## YZrTe3 in P21/m
r2SCAN+rVV10 results
states at the Fermi level: 0.13 per eV per atom

## ordered Na1.5Li0.5TiSe3 in C2/m
r2SCAN + SOC results
valence spin splitting: 0.00 meV
valence spin splitting coefficient α: 0.00 eV Å
conduction spin splitting: 0.00 meV
conduction spin splitting coefficient α: 0.00 eV Å

## NaNi(CO3)(SO4) in P21
r2SCAN+U results
volume: 13.3 Å³/atom

## Ga3AsS3 in Cm
r2SCAN results
formation energy: -0.69 eV/atom

## CaLa3Ir8 in R3m
r2SCAN results
remark: metallic, and in good metals electrons carry most of the heat
electronic thermal conductivity by Wiedemann Franz at 300 K: 5.3 W/(m K)
bulk over shear modulus: 3.12
longitudinal sound speed: 4.23 km/s
transverse sound speed: 2.00 km/s
mean sound speed: 2.26 km/s
Debye temperature: 253 K
minimum lattice thermal conductivity: 0.65 W/(m K)

## Ca2Cu3 in Cmce
r2SCAN results
field gradient Vzz (Ca): -1.91 ×10²¹ V/m²
field gradient's asymmetry (Ca): 0.84
quadrupole coupling size (Ca): 1.88 MHz
highest NQR line (Ca): 0.373 MHz

## CaAsP2 in P-1
HSE06 results
computed band gap: 0.36 eV

## La2Ni3CuSn4 in P-4m2
r2SCAN results
mean Bader basin volume (La): 22.6 Å³
mean Bader basin volume (Ni): 17.0 Å³
mean Bader basin volume (Cu): 16.3 Å³
mean Bader basin volume (Sn): 23.3 Å³